S-covered CoSi2(111), Si-Co-Si trilayer terminated (16.4 S per nm², starting from the bare surface) (1.10 nm² cell) was studied in r2SCAN+rVV10 (remark: a rebuilt layer, which a real surface needn't reach), where its N_broken (back bonds, per cell) equals 20.

Within r2SCAN+rVV10, the clean Rh(111) surface after uptake of 16.1 S atoms/nm² (0.75 nm² cell) (remark: a rebuilt layer, which a real surface needn't reach; r2SCAN+rVV10's magnetism here may be an artefact) is found to have a N_broken (back bonds, per cell) of 38.

Within r2SCAN+rVV10, rearranged amorphous SiO2 with free OH groups after adsorption of 1.4 HF/nm² (1.45 nm² cell) (remark: a rebuilt layer, which a real surface needn't reach; one patch of a glass that a learned potential made) is found to have a N_broken (back bonds, per cell) of 6.

Within r2SCAN+rVV10, initially bare Nb(110), after adsorbing 13.0 N per nm² (0.92 nm² cell) (remark: a rebuilt layer, which a real surface needn't reach) is found to have a N_broken (back bonds, per cell) of 4.

the clean Ir(100) surface after uptake of 27.2 O atoms/nm² (1.18 nm² cell) was studied in r2SCAN+rVV10 (remark: a rebuilt layer, which a real surface needn't reach), where its N_broken (back bonds, per cell) equals 68.